Calculated properties

According to OFR2, trigonal chromium nitride (Cr6N) (space group No. 162) has a density of electronic states g(E) within roughly 0.2 eV on either side of the Fermi level of 1.137 states/eV per atom.
According to HSE06 hybrid DFT, rhombohedral rubidium indium bismuth hydride (RbInBiH) (space group No. 160) has a computed band gap of 0.42 eV.
At the r2SCAN meta-GGA level, BeZn4S3Se2 (space group R3m) shows a m_e* of 0.19 m_0.
At the DFT (PBEsol) level, monoclinic ordered Ga0.75Al0.125In0.125As0.875Sb0.125 (space group No. 8) (-1.5% [001] uniaxial strain) shows a strain-induced change in total energy of 1.741 meV per atom and a tension-positive uniaxial stress of -1.491 GPa.
At the r2SCAN meta-GGA level, rhombohedral GdOH (space group No. 166) shows a frequency of the lowest Γ-point optical mode (negative values denote imaginary frequencies) of 97.70 cm⁻¹.
According to vdW-DF-C09, tetragonal ordered NaCdAs0.5P0.5 (space group No. 115) (remark: doubtful: it includes the strain energy of another functional's geometry) has an enthalpy of formation of -0.32 eV atom⁻¹.
At the rev-vdW-DF2 level, Ga5H9 (space group I4mm) (at 1 GPa) shows a median of the energy distribution of optical transitions of 4.606 eV.
According to DFT (PBEsol), Ti3SiGe (space group Cmcm) has an enthalpy of formation of -0.49 eV atom⁻¹.
At the vdW-DF-C09 level, tetragonal V2Sn intermetallic (space group No. 139) shows a mean atomic volume of 15.6 Å³ per atom.
According to DFT (PBEsol), Hf6MoCu (space group Pmmm) (on the lattice of Ti6MoCu) has a Debye temperature derived from elastic moduli of 301.2 K.
According to DFT (PBEsol), tetragonal barium titanium phosphide (BaTiP2) (space group No. 129) has a density of electronic states g(E) within roughly 0.2 eV on either side of the Fermi level of 0.116 states/eV per atom.
At the sX-LDA level, tetragonal ordered FrNa0.5Li0.5Se (space group No. 115) (+1.5% [100] uniaxial strain) shows a computed E_g^dir of 2.246 eV and a median of the energy distribution of optical transitions of 5.735 eV.